Simulation summary

* dreyerite (BiO4V): HSE06 hybrid DFT computed smallest direct gap 3.731 eV, hole mass (harmonic mean over directions) 0.737 m_e
* CrIr7 (Fm-3m), -1.5% biaxial strain in the (111) plane: PBEsol+DMFT largest lasting moment of a d shell in the paramagnet 1.037 μB, largest instantaneous moment of a d shell 2.306 μB, mass enhancement of the quasiparticles 1.382